Relaxed structures from a DFT study of N on O's site near the interface of amorphous HfO2 on amorphous InGaZn4O7

They can include metastable forms and reference structures, such as a clean host or a free molecule. Learned potentials proposed many of the starting structures, and made any amorphous part.

A periodic cell (Ga11Hf40In11NO156Zn44, net moment 1 μB), relaxed in HSE06:
263
Lattice="11 0 0 0 11 0 0 0 26.5684" pbc="T T T"
O 4.426 8.629 0.042
O 2.982 6.469 0.594
O 10.966 7.113 0.58
In 1.518 2.576 0.824
O 6.786 8.981 0.897
O 9.706 9.513 0.927
Zn 0.106 10.851 1.013
Zn 7.337 7.116 1.113
O 1.897 10.03 1.195
O 6.167 5.558 1.316
Zn 2.867 8.398 1.295
Zn 5.896 1.825 1.422
O 1.33 4.518 1.445
O 5.204 10.995 1.512
In 7.971 10.531 1.583
Zn 4.402 6.012 1.929
O 10.868 1.619 2.02
Zn 3.33 0.094 2.061
Zn 10.164 7.93 2.206
O 7.806 1.457 2.293
O 2.631 1.883 2.45
Zn 5.543 9.186 2.467
O 5.38 3.254 2.6
O 8.884 4.134 2.696
Zn 6.906 4.381 2.707
Ga 9.299 2.375 2.765
O 8.421 7.25 2.795
O 4.215 7.854 2.766
Zn 1.466 5.198 3.209
O 3.447 5.478 3.614
O 7.042 9.963 3.575
Zn 0.983 1.861 3.703
In 3.721 3.232 3.739
O 0.104 6.507 3.68
O 10.281 9.17 3.937
O 3.951 10.577 3.944
In 9.021 5.708 4.136
Zn 5.745 0.231 4.375
O 1.718 3.55 4.419
Zn 8.202 8.675 4.432
O 9.949 1.879 4.501
Ga 3.687 7.157 4.469
O 7.065 4.881 4.63
O 2.198 8.354 4.607
Zn 10.132 10.946 4.725
Ga 0.409 7.939 4.801
O 4.98 2.081 5.043
O 1.278 0.325 5.09
Ga 2.739 10.057 5.161
Zn 6.334 3.37 5.503
O 5.05 7.431 5.646
O 8.249 7.194 5.678
Zn 0.993 4.657 5.929
O 9.998 4.948 5.865
Zn 9.534 3.05 6.097
Zn 6.492 6.154 6.08
O 8.892 10.43 6.116
O 2.252 6.022 6.425
O 6.006 10.865 6.36
O 0.036 7.927 6.586
Ga 1.175 1.343 6.658
O 7.743 2.425 6.741
Zn 4.652 1.295 6.777
Zn 5.346 9 6.763
Ga 7.667 0.514 6.944
O 0.423 2.972 6.932
O 5.345 4.535 6.904
O 3.35 9.605 6.862
In 9.434 6.557 7.327
O 2.834 1.171 7.431
Zn 10.155 9.563 7.368
Zn 3.671 5.269 7.508
O 0.133 0.262 7.725
Zn 1.872 7.528 7.663
O 7.625 5.521 8.005
In 6.57 3.662 8.432
O 6.327 8.337 8.358
O 5.242 2.021 8.502
Ga 2.664 10.446 8.464
O 7.69 0.252 8.75
Zn 0.643 3.888 8.726
O 10.684 5.583 8.729
O 9.38 8.389 8.759
O 1.476 9.055 8.839
O 2.603 4.128 8.944
O 3.496 6.876 8.895
Zn 3.316 2.337 9.219
Ga 0.255 0.912 9.453
Zn 4.625 8.346 9.479
Zn 5.741 0.535 9.622
In 6.734 6.457 9.621
O 4.194 10.244 9.6
O 2.049 0.741 9.842
O 10.702 2.581 9.82
In 7.693 9.339 9.809
O 5.366 4.886 10.049
In 10.933 8.942 10.29
Zn 8.265 1.341 10.438
O 7.372 3.108 10.402
O 10.119 10.872 10.395
In 3.323 5.49 10.478
Ga 10.275 5.922 10.463
O 8.43 6.113 10.879
O 6.071 7.99 10.864
O 4.081 2.074 11.046
O 0.516 7.129 11.061
O 6.908 10.98 11.097
Zn 5.579 3.33 11.373
O 8.935 8.868 11.491
In 3.336 10.971 11.538
Zn 8.43 4.257 11.624
O 10.428 4.55 11.704
Zn 10.77 2.619 11.781
O 1.599 9.8 11.932
O 2.309 4.595 12.096
O 3.718 6.917 12.069
Zn 2.055 7.949 12.155
O 9.086 1.59 12.302
Zn 9.426 10.61 12.26
Zn 2.755 2.658 12.409
Zn 8.307 7.385 12.541
Ga 5.17 7.952 12.584
O 4.725 9.741 12.587
O 1.026 1.82 12.98
Zn 6.385 10.783 12.954
Zn 0.561 5.44 13.071
O 5.146 4.007 13.174
O 6.555 7.036 13.421
O 3.731 0.939 13.461
O 8.179 4.091 13.547
Zn 3.48 5.089 13.647
Zn 1.05 10.856 13.698
O 6.544 1.617 13.792
O 1.4 7.113 13.766
Ga 8.274 2.263 13.872
O 9.561 6.651 13.863
O 10.211 9.964 13.899
Zn 6.49 5.092 13.962
Zn 10.749 8.107 14.34
O 7.187 9.6 14.304
O 2.955 3.191 14.406
O 10.932 4.249 14.623
Zn 4.082 10.265 14.61
Hf 4.811 2.237 14.689
O 4.534 8.207 14.716
O 2.192 9.727 14.887
Hf 1.136 2.678 14.991
O 9.313 1.523 15.193
Hf 9.272 5.242 15.315
Hf 2.592 7.713 15.399
Hf 8.766 10.308 15.415
O 3.101 5.754 15.456
Hf 6.53 7.852 15.533
O 0.979 0.851 15.624
O 7.264 5.891 15.599
O 4.778 0.69 16.024
O 5.092 3.77 16.049
O 0.664 7.932 16.146
O 8.489 8.333 16.121
O 8.183 3.753 16.217
O 7.553 0.452 16.574
O 10.273 9.97 16.67
O 1.836 3.297 16.809
Hf 1.327 10.252 16.872
O 5.396 6.576 17.01
O 5.89 9.104 17.028
Hf 3.378 4.632 17.14
O 9.81 6.001 17.079
Hf 8.739 2.076 17.224
O 2.928 8.758 17.161
Hf 6.602 4.722 17.364
Hf 10.148 7.984 17.489
Hf 5.845 0.072 17.677
O 10.25 3.495 18.05
O 1.941 0.663 18.116
Hf 4.486 7.931 18.177
O 10.146 1.016 18.305
O 7.245 2.861 18.323
O 2.984 6.233 18.343
Hf 0.904 2.28 18.508
O 4.892 4.282 18.498
O 0.444 9.294 18.646
O 7.699 5.829 18.722
O 8.8 8.659 18.927
O 7.469 0.277 19.034
O 4.688 9.896 18.971
O 5.089 1.495 19.211
O 2.317 3.805 19.191
Hf 9.579 5.107 19.162
O 0.218 6.714 19.224
Hf 9.329 10.611 19.592
O 5.632 7.428 19.829
Hf 4.189 3.239 20.078
Hf 1.82 5.665 20.076
Hf 7.203 2.003 20.309
Hf 7.668 7.673 20.267
O 8.645 3.639 20.372
Hf 1.098 8.826 20.427
O 0.617 2.009 20.507
Hf 4.364 10.989 20.578
O 10.93 4.664 20.749
O 2.718 7.546 20.663
O 8.969 1.138 20.846
O 2.41 10.316 20.768
O 8.97 6.386 20.922
O 5.897 3.429 21.099
O 10.863 10.354 21.052
O 3.341 1.693 21.174
O 3.521 4.929 21.223
O 8.327 9.523 21.272
O 6.155 0.542 21.442
Hf 10 2.755 21.568
Hf 4.705 7.382 21.672
Hf 1.579 0.826 21.903
O 4.771 9.437 21.864
O 10.991 7.918 22.016
O 6.741 7.954 22.144
O 1.399 5.872 22.335
Hf 10.202 5.896 22.446
O 5.729 5.888 22.641
O 7.851 2.55 22.669
Hf 6.66 10.017 22.656
O 1.681 3.076 22.876
Hf 9.955 9.872 22.896
O 10.811 1.184 22.952
Hf 6.521 4.074 22.964
Hf 2.867 4.541 23.132
O 10.298 3.952 23.211
O 1.339 9.684 23.167
O 8.274 5.489 23.43
O 3.599 7.416 23.367
Hf 1.557 7.647 23.473
O 8.312 10.884 23.549
O 4.605 3.47 23.604
O 2.427 0.874 23.819
O 8.908 8.239 23.772
Hf 7.138 7.09 24.086
O 5.744 0.632 24.25
Hf 0.475 2.47 24.519
O 10.977 6.734 24.507
O 6.143 8.929 24.466
Hf 7.753 1.504 24.623
O 2.457 5.71 24.774
Hf 4.075 1.877 24.861
Zn 9.115 4.159 24.89
N 10.757 9.842 24.907
O 7.163 3.574 24.955
O 9.522 2.124 25.144
O 5.632 6.124 25.234
Hf 1.855 10.42 25.158
O 2.138 8.373 25.304
Hf 3.942 7.154 25.419
O 2.391 2.988 25.488
O 10.978 4.144 25.734
Hf 9.86 8.076 25.675
O 3.723 0.088 25.841
O 8.184 7.007 25.916
Hf 5.605 10.206 26.03
O 0.849 1.003 26.09
O 7.316 0.399 26.305
Zn 5.915 4.415 26.256
O 5.077 2.647 26.396
Hf 1.108 5.674 26.363

A periodic cell (Ga11Hf40In11NO156Zn44, charge -1), relaxed in HSE06:
263
Lattice="11 0 0 0 11 0 0 0 26.5684" pbc="T T T"
O 4.493 8.613 0.025
O 2.989 6.515 0.622
O 10.998 7.179 0.566
O 9.604 9.582 0.722
In 1.343 2.555 0.925
O 6.795 9.002 0.935
Zn 7.379 7.143 1.09
O 2.083 10.011 1.074
O 6.179 5.595 1.286
Zn 5.875 1.879 1.432
Zn 2.99 8.386 1.363
O 5.254 0.027 1.522
O 1.341 4.556 1.468
In 7.97 10.568 1.631
Zn 4.404 5.976 1.937
Zn 3.357 0.135 2.068
O 10.799 1.863 2.139
Zn 10.156 8.128 2.107
O 7.755 1.516 2.286
O 2.604 1.876 2.49
O 5.294 3.346 2.542
Zn 5.572 9.205 2.488
O 8.801 4.211 2.72
Zn 6.844 4.441 2.729
Ga 9.226 2.457 2.832
O 8.465 7.334 2.775
O 4.289 7.839 2.809
Zn 1.454 5.213 3.232
O 3.435 5.494 3.635
O 7.06 10.007 3.603
Zn 0.931 1.886 3.726
In 3.678 3.235 3.742
O 0.098 6.488 3.737
O 10.287 9.201 3.906
O 3.957 10.583 3.949
In 9.013 5.771 4.128
Zn 5.743 0.261 4.379
Zn 8.219 8.705 4.439
O 1.699 3.562 4.462
Ga 3.691 7.163 4.489
O 9.821 1.891 4.578
O 7.026 4.932 4.649
O 2.197 8.37 4.589
Zn 10.102 10.973 4.704
Ga 0.401 7.958 4.781
O 4.986 2.104 5.027
O 1.253 0.343 5.098
Ga 2.721 10.078 5.152
Zn 6.313 3.411 5.516
O 8.239 7.227 5.682
O 5.025 7.437 5.698
Zn 0.95 4.686 5.937
O 9.956 4.97 5.885
Zn 9.494 3.08 6.137
Zn 6.484 6.18 6.117
O 8.876 10.433 6.118
O 2.227 6.034 6.447
O 5.99 10.885 6.369
O 0.026 7.954 6.571
Ga 1.153 1.364 6.662
Zn 4.637 1.325 6.769
O 7.701 2.446 6.783
Zn 5.328 9.025 6.78
Ga 7.658 0.526 6.948
O 5.318 4.532 6.928
O 3.327 9.623 6.856
O 0.395 2.987 6.952
In 9.424 6.577 7.331
O 2.819 1.19 7.427
Zn 10.146 9.575 7.363
Zn 3.648 5.276 7.516
O 0.13 0.266 7.733
Zn 1.859 7.542 7.661
O 7.598 5.542 8.004
In 6.556 3.659 8.442
O 6.316 8.351 8.37
O 5.223 2.018 8.509
Ga 2.65 10.456 8.46
Zn 0.624 3.89 8.74
O 10.663 5.585 8.739
O 7.689 0.252 8.753
O 9.377 8.392 8.757
O 1.471 9.056 8.842
O 3.487 6.875 8.908
O 2.584 4.126 8.956
Zn 3.303 2.336 9.225
Ga 0.243 0.908 9.461
Zn 4.615 8.344 9.496
Zn 5.732 0.528 9.615
In 6.72 6.451 9.641
O 4.181 10.242 9.596
O 2.039 0.738 9.845
O 10.678 2.574 9.827
In 7.686 9.334 9.811
O 5.356 4.874 10.062
In 10.933 8.933 10.295
O 7.363 3.099 10.409
O 10.116 10.859 10.405
Zn 8.254 1.331 10.454
In 3.311 5.484 10.485
Ga 10.262 5.914 10.476
O 8.418 6.097 10.889
O 6.053 7.978 10.878
O 4.072 2.06 11.049
O 0.506 7.12 11.073
O 6.892 10.969 11.093
Zn 5.57 3.312 11.377
O 8.925 8.851 11.489
In 3.333 10.954 11.539
Zn 8.419 4.242 11.639
O 10.417 4.535 11.706
Zn 10.749 2.602 11.789
O 1.598 9.777 11.929
O 2.296 4.576 12.094
O 3.708 6.896 12.079
Zn 2.043 7.927 12.185
O 9.073 1.562 12.322
Zn 9.421 10.588 12.27
Zn 2.74 2.64 12.405
Zn 8.308 7.374 12.559
Ga 5.157 7.927 12.613
O 4.721 9.721 12.588
O 1.02 1.792 12.957
Zn 6.383 10.76 12.956
Zn 0.546 5.415 13.086
O 5.134 3.979 13.176
O 6.556 6.999 13.422
O 3.723 0.907 13.459
O 8.166 4.053 13.554
Zn 3.465 5.063 13.642
Zn 1.055 10.807 13.696
O 6.541 1.593 13.796
O 1.402 7.074 13.79
Ga 8.276 2.23 13.912
O 9.566 6.607 13.862
O 10.214 9.915 13.895
Zn 6.478 5.056 13.972
O 7.207 9.565 14.275
O 2.938 3.154 14.404
Zn 10.747 8.059 14.374
O 10.919 4.2 14.609
Zn 4.073 10.23 14.611
Hf 4.801 2.21 14.683
O 4.535 8.164 14.7
O 2.197 9.66 14.881
Hf 1.115 2.622 14.979
O 9.346 1.496 15.214
Hf 9.26 5.185 15.316
O 3.121 5.711 15.447
Hf 2.601 7.668 15.434
Hf 8.779 10.267 15.408
Hf 6.542 7.817 15.531
O 0.989 0.776 15.564
O 7.263 5.846 15.6
O 4.767 0.665 16.019
O 5.095 3.729 16.053
O 8.496 8.294 16.102
O 8.181 3.689 16.227
O 0.675 7.895 16.173
O 7.535 0.439 16.509
O 10.27 9.925 16.677
O 1.809 3.263 16.789
Hf 1.323 10.22 16.877
O 5.426 6.583 17.013
O 5.888 9.103 16.982
Hf 3.378 4.57 17.128
O 9.796 5.962 17.058
O 2.944 8.761 17.172
Hf 8.722 2.017 17.283
Hf 6.616 4.708 17.385
Hf 10.163 7.938 17.52
Hf 5.864 0.065 17.648
O 1.968 0.677 18.022
O 10.251 3.454 18.09
Hf 4.504 7.926 18.181
O 10.207 0.984 18.287
O 2.976 6.211 18.259
O 7.286 2.929 18.383
Hf 0.931 2.257 18.51
O 4.899 4.271 18.497
O 7.719 5.828 18.726
O 0.418 9.284 18.694
O 7.567 0.405 18.943
O 8.767 8.66 18.885
O 4.814 9.867 18.978
O 0.194 6.634 19.145
O 5.077 1.496 19.182
O 2.353 3.794 19.154
Hf 9.597 5.085 19.168
Hf 9.379 10.582 19.577
O 5.655 7.396 19.815
Hf 1.853 5.686 20.009
Hf 4.202 3.231 20.095
Hf 7.69 7.654 20.256
Hf 7.268 2.035 20.354
O 2.453 10.467 20.435
Hf 4.422 0.005 20.546
O 0.757 1.991 20.526
O 8.694 3.663 20.457
O 2.792 7.573 20.515
Hf 1.21 8.92 20.497
O 0.005 4.645 20.746
O 9.042 1.161 20.824
O 9.025 6.389 20.9
O 10.861 10.393 21.04
O 5.915 3.458 21.09
O 3.547 4.981 21.136
O 8.321 9.521 21.217
O 3.439 1.678 21.307
O 6.231 0.515 21.391
Hf 10.138 2.729 21.537
Hf 4.709 7.416 21.642
O 4.752 9.456 21.871
Hf 1.679 0.701 21.951
O 10.909 7.96 22.043
O 6.742 7.953 22.122
O 1.425 5.983 22.308
Hf 10.264 5.882 22.427
O 5.697 5.89 22.591
O 1.698 9.604 22.596
Hf 6.679 10.009 22.65
O 7.769 2.503 22.655
O 10.915 1.232 22.916
Hf 6.564 4.125 22.944
Hf 9.954 9.845 22.867
O 1.889 3.242 23.07
Hf 3.031 4.768 23.117
O 10.341 3.905 23.217
O 3.542 7.227 23.313
O 8.291 5.508 23.37
Hf 1.51 7.802 23.454
O 8.327 10.907 23.5
O 4.684 3.536 23.659
O 8.85 8.295 23.775
O 2.293 0.845 23.968
Hf 7.16 7.093 24.088
O 5.784 0.588 24.206
O 6.13 8.906 24.448
Hf 7.659 1.538 24.544
Hf 0.63 2.448 24.503
O 10.987 6.696 24.489
N 10.925 9.722 24.727
Hf 4.022 1.929 24.851
Zn 9.205 4.151 24.886
O 2.513 5.624 24.896
O 7.309 3.619 24.95
O 9.549 1.894 25.13
O 5.64 6.103 25.19
O 2.254 8.422 25.226
Hf 3.943 7.143 25.415
Hf 9.894 8.111 25.614
Hf 1.909 10.41 25.607
O 2.436 2.868 25.7
O 3.826 0.131 25.842
O 10.994 4.076 25.764
O 8.209 6.991 25.889
Zn 9.984 0.11 25.95
Hf 5.664 10.194 26.027
O 0.747 1.013 26.149
O 7.447 0.327 26.24
Zn 5.984 4.427 26.229
O 5.242 2.608 26.295
Hf 1.103 5.67 26.389

A periodic cell (Ga11Hf40In11NO156Zn44, charge -1), relaxed in HSE06:
263
Lattice="11 0 0 0 11 0 0 0 26.5684" pbc="T T T"
O 4.435 8.624 0.13
O 10.984 7.135 0.542
O 2.963 6.51 0.636
In 1.48 2.515 0.854
O 6.815 8.994 0.874
O 9.729 9.511 0.895
Zn 0.196 10.774 0.986
Zn 7.358 7.116 1.075
O 6.175 5.561 1.316
Zn 5.906 1.81 1.411
Zn 2.859 8.408 1.355
O 1.324 4.484 1.48
In 8.01 10.54 1.532
O 5.166 10.996 1.508
O 1.854 9.969 1.599
Zn 4.414 6.039 1.927
O 10.876 1.592 2.021
Zn 3.333 0.079 2.181
Zn 10.186 7.94 2.166
O 7.824 1.448 2.278
Zn 5.573 9.184 2.427
O 2.635 1.883 2.49
O 5.404 3.236 2.606
O 8.894 4.123 2.695
Zn 6.915 4.383 2.699
Ga 9.315 2.364 2.755
O 8.447 7.238 2.771
O 4.277 7.848 2.816
Zn 1.492 5.188 3.228
O 3.469 5.473 3.628
O 7.07 9.964 3.556
Zn 0.993 1.85 3.72
In 3.739 3.23 3.742
O 0.121 6.496 3.685
O 10.274 9.156 3.941
O 3.994 10.579 4.03
In 9.044 5.701 4.123
Zn 5.793 0.213 4.393
O 1.736 3.541 4.45
Zn 8.213 8.64 4.371
O 9.96 1.874 4.497
Ga 3.722 7.152 4.485
O 7.082 4.882 4.629
O 2.218 8.331 4.645
Zn 10.135 10.934 4.714
Ga 0.419 7.937 4.794
O 1.282 0.308 5.111
O 5.006 2.079 5.051
Ga 2.742 10.04 5.189
Zn 6.348 3.373 5.498
O 8.266 7.194 5.665
O 5.055 7.41 5.702
Zn 0.999 4.646 5.941
O 10.005 4.941 5.867
Zn 9.543 3.042 6.093
Zn 6.517 6.148 6.088
O 8.922 10.463 6.142
O 6.026 10.859 6.385
O 2.248 6.007 6.457
O 0.046 7.927 6.586
Ga 1.184 1.333 6.671
Zn 4.661 1.291 6.775
O 7.754 2.432 6.755
Zn 5.354 9.001 6.781
O 0.421 2.955 6.945
O 5.354 4.524 6.908
O 3.347 9.583 6.895
Ga 7.683 0.522 6.964
In 9.445 6.558 7.321
O 2.847 1.165 7.442
Zn 10.164 9.559 7.371
Zn 3.686 5.267 7.511
Zn 1.89 7.535 7.66
O 0.173 0.237 7.752
O 7.625 5.531 8.003
In 6.579 3.659 8.432
O 6.337 8.344 8.38
O 5.252 2.015 8.506
Ga 2.66 10.44 8.481
Zn 0.643 3.882 8.732
O 10.674 5.571 8.736
O 7.703 0.257 8.77
O 9.389 8.386 8.765
O 2.604 4.119 8.948
O 3.512 6.871 8.904
O 1.49 9.035 8.868
Zn 3.326 2.332 9.22
Ga 0.259 0.906 9.472
Zn 4.627 8.348 9.499
Zn 5.739 0.534 9.634
In 6.73 6.457 9.626
O 4.195 10.243 9.614
O 10.694 2.574 9.822
In 7.699 9.337 9.818
O 2.053 0.738 9.859
O 5.366 4.88 10.049
In 10.938 8.933 10.304
O 7.372 3.109 10.406
O 10.125 10.863 10.412
Zn 8.261 1.341 10.453
In 3.321 5.484 10.478
Ga 10.265 5.916 10.467
O 8.422 6.11 10.885
O 6.06 7.978 10.882
O 4.086 2.07 11.047
O 0.506 7.116 11.079
O 6.904 10.974 11.106
Zn 5.578 3.329 11.373
O 8.93 8.858 11.498
In 3.33 10.962 11.547
Zn 8.417 4.258 11.638
O 10.414 4.544 11.707
Zn 10.753 2.616 11.783
O 1.594 9.783 11.936
O 2.294 4.587 12.083
O 3.711 6.898 12.087
Zn 2.048 7.934 12.181
O 9.075 1.583 12.316
Zn 9.414 10.603 12.268
Zn 2.746 2.655 12.397
Zn 8.298 7.38 12.557
Ga 5.159 7.94 12.606
O 4.718 9.731 12.591
O 1.021 1.81 12.956
Zn 6.374 10.777 12.961
Zn 0.536 5.443 13.081
O 5.134 4.002 13.168
O 6.548 7.02 13.432
O 3.718 0.925 13.459
O 8.161 4.081 13.553
Zn 3.466 5.094 13.627
Zn 1.045 10.833 13.695
O 6.534 1.614 13.792
O 1.391 7.101 13.789
Ga 8.266 2.256 13.895
O 9.557 6.633 13.87
O 10.202 9.945 13.899
Zn 6.472 5.077 13.981
O 7.187 9.589 14.29
O 2.938 3.18 14.395
Zn 10.74 8.091 14.367
O 10.912 4.231 14.613
Zn 4.068 10.252 14.617
Hf 4.796 2.233 14.681
O 4.522 8.193 14.714
O 2.184 9.694 14.884
Hf 1.116 2.658 14.971
O 9.321 1.518 15.205
Hf 9.258 5.221 15.327
O 3.104 5.74 15.434
Hf 2.584 7.697 15.435
Hf 8.76 10.298 15.41
Hf 6.52 7.842 15.543
O 0.978 0.82 15.574
O 7.256 5.879 15.609
O 4.758 0.688 16.019
O 5.084 3.76 16.038
O 8.48 8.326 16.115
O 8.168 3.727 16.216
O 0.658 7.923 16.171
O 7.528 0.458 16.533
O 10.262 9.962 16.667
O 1.802 3.297 16.784
Hf 1.313 10.255 16.871
O 5.391 6.595 17.012
O 5.875 9.116 17.006
Hf 3.361 4.614 17.12
O 9.796 5.999 17.076
O 2.922 8.788 17.174
Hf 8.71 2.056 17.257
Hf 6.595 4.723 17.376
Hf 10.134 7.981 17.511
Hf 5.844 0.083 17.661
O 1.929 0.704 18.051
O 10.226 3.498 18.058
Hf 4.473 7.937 18.193
O 10.157 1.018 18.298
O 7.24 2.903 18.346
O 2.951 6.238 18.263
Hf 0.891 2.304 18.496
O 4.873 4.289 18.485
O 7.691 5.827 18.717
O 0.398 9.322 18.674
O 8.762 8.677 18.907
O 7.511 0.359 18.982
O 4.752 9.895 18.971
O 5.078 1.513 19.191
O 2.311 3.825 19.165
Hf 9.566 5.117 19.171
O 0.189 6.725 19.196
Hf 9.338 10.613 19.596
O 5.632 7.423 19.823
Hf 1.817 5.703 20.036
Hf 4.174 3.266 20.084
Hf 7.21 2.028 20.336
Hf 7.655 7.701 20.284
O 8.646 3.662 20.394
Hf 1.133 8.88 20.441
Hf 4.37 0.016 20.544
O 0.645 2.038 20.5
O 2.761 7.599 20.517
O 2.402 10.409 20.496
O 10.947 4.678 20.739
O 8.983 1.155 20.843
O 8.98 6.419 20.918
O 5.881 3.449 21.098
O 3.534 5.022 21.142
O 10.868 10.394 21.073
O 3.343 1.711 21.185
O 8.276 9.538 21.231
O 6.162 0.542 21.42
Hf 10.027 2.765 21.563
Hf 4.673 7.409 21.657
Hf 1.59 0.769 21.835
O 4.709 9.466 21.86
O 10.936 8.026 22.044
O 6.689 7.978 22.146
O 1.385 6.022 22.282
Hf 10.223 5.906 22.445
O 5.679 5.89 22.623
O 7.81 2.542 22.653
Hf 6.593 10.037 22.687
O 10.869 1.246 22.923
O 1.789 9.738 22.878
Hf 9.884 9.841 22.893
O 1.743 3.364 23.002
Hf 6.526 4.097 22.968
Hf 2.978 4.783 23.124
O 10.28 3.974 23.196
O 3.513 7.261 23.317
O 8.228 5.495 23.398
Hf 1.457 7.777 23.505
O 8.264 10.889 23.542
O 4.606 3.525 23.635
O 2.356 1.066 23.763
O 8.793 8.27 23.762
Hf 7.102 7.083 24.094
O 5.719 0.623 24.224
Hf 0.552 2.515 24.488
O 10.93 6.678 24.47
O 6.014 8.899 24.473
Hf 7.753 1.522 24.618
N 10.901 9.584 24.653
Hf 4.049 1.924 24.861
Zn 9.128 4.156 24.887
O 2.448 5.716 24.871
Hf 1.828 10.455 24.911
O 7.18 3.59 24.957
O 9.54 2.114 25.076
O 5.588 6.116 25.232
O 2.268 8.479 25.252
Hf 3.916 7.195 25.436
O 2.398 2.945 25.617
Hf 9.876 8.109 25.606
O 3.669 0.068 25.756
O 10.967 4.118 25.759
O 8.175 6.985 25.883
O 0.844 0.909 26.042
Hf 5.551 10.217 26.029
Zn 5.911 4.423 26.248
O 7.272 0.419 26.296
O 5.106 2.638 26.383
Hf 1.094 5.637 26.408
